Calculated properties

Within hybrid DFT (HSE06), the (110) surface of Ta5Rh [P4/mmm] (6.9 Å film) is found to have a calculated band gap of 0.00 eV.

The (100) surface of Ca2CrN3 [P-1] (4.7 Å film) was studied in hybrid DFT (HSE06), where its calculated band gap equals 1.84 eV.